Simulation summary

[r2SCAN+SOC] Cu₂ZnSiSe₄ (I4̄) (remark: The undoped crystal's own electrons and holes change the coefficient by 10 μV/K or more up to 10¹⁸ per cm³ at 900 K, and the second set's often at heavier doping and lower temperature too. Those values hang on the gap, and on giving electrons and holes the same relaxation time. r2SCAN usually makes a gap too narrow. HSE06 gives these bands a gap of 1.87 eV): intrinsic a-axis thermopower at 600 K = -679 uV/K, intrinsic a-axis thermopower at 900 K = -453 uV/K, Seebeck coefficient along c at zero doping and T = 600 K = -630 uV/K, Seebeck coefficient along c at zero doping and T = 900 K = -420 uV/K
[r2SCAN+SOC] SrTe2 (I4/mcm) (remark: The undoped crystal's own electrons and holes change the coefficient by 10 μV/K or more up to 10¹⁸ per cm³ at 600 K and up to 10¹⁹ at 900 K, and the second set's often at heavier doping and lower temperature too. Those values, of which some even have their sign reversed, hang on the gap, and on giving electrons and holes the same relaxation time. r2SCAN usually makes a gap too narrow. HSE06 gives these bands a gap of 0.84 eV): thermoelectric power of the undoped crystal at 300 K = -18 uV/K, thermoelectric power of the undoped crystal at 600 K = -41 uV/K, thermoelectric power of the undoped crystal at 900 K = -44 uV/K
[HSE06+SOC] Hg2GeSiP4 (I-4): thermoelectric power of the undoped crystal at 900 K = -428 uV/K
[r2SCAN+SOC] permingeatite (Cu₃SbSe₄) (remark: The undoped crystal's own electrons and holes change the coefficient by 10 μV/K or more up to 10²¹ per cm³ at 300 K, up to 10²¹ at 600 K and up to 10²¹ at 900 K, and the second set's often at heavier doping and lower temperature too. Those values hang on the overlap, and on giving electrons and holes the same relaxation time. r2SCAN can close a real gap. HSE06 gives these bands no gap): thermoelectric power of the undoped crystal at 300 K = 22 uV/K, thermoelectric power of the undoped crystal at 600 K = 36 uV/K, thermoelectric power of the undoped crystal at 900 K = 44 uV/K
[HSE06+SOC] CuPtAsS₂ (Cmc2₁): Seebeck coefficient along c at zero doping and T = 300 K = -391 uV/K, Seebeck coefficient along c at zero doping and T = 600 K = -182 uV/K, Seebeck coefficient along c at zero doping and T = 900 K = -95 uV/K
[HSE06+SOC] Ag3SF (R3): thermoelectric power of the undoped crystal at 900 K = -469 uV/K
[HSE06+SOC] SrYCuTe₃ (Cmcm): intrinsic a-axis thermopower at 600 K = -206 uV/K, intrinsic a-axis thermopower at 900 K = -190 uV/K, Seebeck tensor component Sbb at 600 K without doping = -82 uV/K, Seebeck tensor component Sbb at 900 K without doping = -40 uV/K, Seebeck coefficient along c at zero doping and T = 600 K = 423 uV/K, Seebeck coefficient along c at zero doping and T = 900 K = 302 uV/K
[r2SCAN+SOC] TiRhAs (Pnma) (remark: The undoped crystal's own electrons and holes change the coefficient by 10 μV/K or more up to 10²¹ per cm³ at 300 K, up to 10²¹ at 600 K and up to 10²¹ at 900 K, and the second set's often at heavier doping and lower temperature too. Those values hang on the overlap, and on giving electrons and holes the same relaxation time. r2SCAN can close a real gap. HSE06 gives these bands no gap): Seebeck coefficient along c at zero doping and T = 300 K = 37 uV/K, Seebeck coefficient along c at zero doping and T = 600 K = 19 uV/K, Seebeck coefficient along c at zero doping and T = 900 K = 8 uV/K